AuAl$_2$ (space group #140), +2.25% (110) biaxial strain, out-of-plane dimension fixed; PBEsol; mean nearest-neighbour distance 2.700 Å; distance from gold to the closest atom in its first coordination shell 2.731 Å; longest Au–neighbour distance in the first coordination sphere 2.764 Å
SbInS$_2$Te (space group #44), at the lattice parameters of SbGaS$_2$Te; PBE; mean nearest-neighbour distance 2.578 Å; mean bond length between the In site and its 4 nearest neighbours 2.609 Å
Hf3Mo2N5 (space group Immm), on the lattice of Hf3Ti2N5; PBE; mean nearest-neighbour distance 2.205 Å; mean bond length between the Mo site and its 6 nearest neighbours 2.240 Å
Ga$_2$NP (space group #187), at the lattice parameters of Al$_2$NP; PBE+D3(BJ); mean nearest-neighbour distance 2.109 Å; mean bond length between the Ga site and its 3 nearest neighbours 2.109 Å
Ru$_2$CaSrO$_6$ (space group #121), +3% (001) biaxial strain, out-of-plane dimension fixed; PBEsol; mean nearest-neighbour distance 2.097 Å; distance from ruthenium to the closest atom in its first coordination shell 1.968 Å; longest Ru–neighbour distance in the first coordination sphere 2.025 Å
Zr$_3$CN$_2$ (space group #12), applied [001]–[010] shear of +3.6%; PBE; mean nearest-neighbour distance 2.285 Å; distance from zirconium to the closest atom in its first coordination shell 2.271 Å; longest Zr–neighbour distance in the first coordination sphere 2.380 Å
MoReNa$_2$O$_6$ (space group #148), applied [1$\bar{1}$00]–[0001] shear of +1.2%; PBE; mean nearest-neighbour distance 2.081 Å; distance from rhenium to the closest atom in its first coordination shell 1.929 Å; longest Re–neighbour distance in the first coordination sphere 1.941 Å
TaNbAsP (space group Imm2), -2.4% biaxial strain in the (100) plane, other dimensions held; PBEsol; mean nearest-neighbour distance 2.502 Å; distance from niobium to the closest atom in its first coordination shell 2.478 Å; longest Nb–neighbour distance in the first coordination sphere 2.545 Å
Zn$_{13}$Mg (space group #226), at the lattice parameters of NaZn$_{13}$; PBEsol; mean nearest-neighbour distance 2.587 Å; mean bond length between the Mg site and its 24 nearest neighbours 3.494 Å
CoAl (space group P-3m1), on the lattice of CoFe; PBEsol; mean nearest-neighbour distance 2.346 Å; mean bond length between the Al site and its 12 nearest neighbours 2.469 Å
HgCdSe$_2$ (space group #160), -3% (0001) biaxial strain, out-of-plane dimension fixed; r²SCAN; mean nearest-neighbour distance 2.612 Å; distance from selenium to the closest atom in its first coordination shell 2.606 Å; longest Se–neighbour distance in the first coordination sphere 2.628 Å
CuAlSSe (space group R3m), -2.25% biaxial strain in the (11-20) plane, other dimensions held; PBE; mean nearest-neighbour distance 2.266 Å; distance from selenium to the closest atom in its first coordination shell 2.464 Å; longest Se–neighbour distance in the first coordination sphere 2.479 Å
tetragonal Nb$_4$N$_3$, applied [110]–[001] shear of +1.2%; PBE; mean nearest-neighbour distance 2.178 Å; distance from niobium to the closest atom in its first coordination shell 2.163 Å; longest Nb–neighbour distance in the first coordination sphere 2.200 Å
Sn$_4$Pt$_3$PdTi$_4$ (space group #215), applied [110]–[001] shear of +6.75%; r²SCAN; mean nearest-neighbour distance 2.619 Å; distance from titanium to the closest atom in its first coordination shell 2.598 Å; longest Ti–neighbour distance in the first coordination sphere 2.796 Å
ScGaAl2P4 (space group P4/mmm), +3% biaxial strain in the (001) plane, other dimensions held; r²SCAN; mean nearest-neighbour distance 2.532 Å; distance from scandium to the closest atom in its first coordination shell 2.652 Å; longest Sc–neighbour distance in the first coordination sphere 2.671 Å
wurtzite ZnS (space group P63mc), +3% uniaxial strain along [1-100], other dimensions held; PBE; mean nearest-neighbour distance 2.378 Å; distance from zinc to the closest atom in its first coordination shell 2.378 Å; longest Zn–neighbour distance in the first coordination sphere 2.394 Å
γ′-NiFe$_3$N, at the lattice parameters of Fe$_3$PdN; PBEsol; mean nearest-neighbour distance 2.057 Å; mean bond length between the Ni site and its 12 nearest neighbours 2.687 Å
Pt$_4$SSe$_4$Te$_3$ (space group #8), +3.6% (001) biaxial strain, out-of-plane dimension fixed; r2SCAN+D3(BJ); mean nearest-neighbour distance 2.552 Å; distance from platinum to the closest atom in its first coordination shell 2.446 Å; longest Pt–neighbour distance in the first coordination sphere 2.691 Å
AlNi$_2$As (space group #26), +3% (100) biaxial strain, out-of-plane dimension fixed; PBEsol; mean nearest-neighbour distance 2.370 Å; distance from aluminum to the closest atom in its first coordination shell 2.412 Å; longest Al–neighbour distance in the first coordination sphere 2.548 Å
PbBiO$_2$ (space group #194), at the lattice parameters of AuPbO$_2$; PBE; mean nearest-neighbour distance 2.245 Å; mean bond length between the Bi site and its 2 nearest neighbours 2.209 Å
SnVSe$_4$, 2D form, at the lattice parameters of TaSnSe$_4$; LDA; mean nearest-neighbour distance 2.512 Å; thickness d from the bottommost to the topmost atom 3.011 Å; mean bond length between the V site and its 6 nearest neighbours 2.484 Å
W$_2$VTaS$_8$ (space group #25), at the lattice parameters of TaNbW$_2$S$_8$; PBE+D3(BJ); mean nearest-neighbour distance 2.405 Å; mean bond length between the V site and its 6 nearest neighbours 2.380 Å
δ′-NbN, ε = +2% along [0001], all other strain components zero; PBE; mean nearest-neighbour distance 2.231 Å; distance from nitrogen to the closest atom in its first coordination shell 2.231 Å; longest N–neighbour distance in the first coordination sphere 2.231 Å
rocksalt InN (space group #225), at the lattice parameters of ScN; PBE; mean nearest-neighbour distance 2.259 Å; mean bond length between the In site and its 6 nearest neighbours 2.259 Å
FeI$_2$, 2D form; PBE; mean nearest-neighbour distance 2.824 Å; thickness d from the bottommost to the topmost atom 3.231 Å; cell length a 4.013 Å; mean bond length between the Fe site and its 4 nearest neighbours 2.824 Å
TiS (space group #129), at the lattice parameters of ZrS; PBE; mean nearest-neighbour distance 2.458 Å; mean bond length between the Ti site and its 6 nearest neighbours 2.656 Å
VF2Cl (space group P4/mmm), +1.5% biaxial strain in the (110) plane, other dimensions held; PBE; mean nearest-neighbour distance 2.076 Å; distance from chlorine to the closest atom in its first coordination shell 2.424 Å; longest Cl–neighbour distance in the first coordination sphere 2.424 Å
SnCd$_2$SiN$_4$ (space group #7), applied [010]–[001] shear of +3%; PBE; mean nearest-neighbour distance 1.964 Å; distance from cadmium to the closest atom in its first coordination shell 2.239 Å; longest Cd–neighbour distance in the first coordination sphere 2.406 Å
In3GaSe4 (space group I-42m), on the lattice of In3GaTe4; LDA; mean nearest-neighbour distance 2.712 Å; mean bond length between the Se site and its 2 nearest neighbours 2.539 Å
Sn2Si3C4Ge (space group P3m1), -2.25% biaxial strain in the (0001) plane, other dimensions held; rev-vdW-DF2; mean nearest-neighbour distance 2.025 Å; distance from silicon to the closest atom in its first coordination shell 1.853 Å; longest Si–neighbour distance in the first coordination sphere 1.914 Å
Ni$_3$CoSi$_8$ (space group #166), applied [1$\bar{1}$00]–[11$\bar{2}$0] shear of +2.25%; PBE; mean nearest-neighbour distance 2.316 Å; distance from silicon to the closest atom in its first coordination shell 2.286 Å
AlGaInAs$_3$ (space group #156), at the lattice parameters of InGaAlSb$_3$; PBE; mean nearest-neighbour distance 2.704 Å; mean bond length between the As site and its 4 nearest neighbours 2.757 Å